Calculated properties

crystal & system & functional & remark & σ_surf along the 6.73 Å cell vector (tension-positive convention) [N/m] & surface stress perpendicular to the 6.73 Å cell edge (tensile positive) [N/m] & magnitude of the shear component of the surface stress along the 6.73 Å axis [N/m] \\
\hline
slab model of the monoclinic Hf0.5Zr0.5O2 (-111) surface (P21/c, free-standing, 8 cation layers) & alternating Hf and Zr planes, 4 H2O adsorbed per 44 Å² cell on each surface & r²SCAN+rVV10 & not checked against measurements & 1.17 & 1.70 & 0.09 \\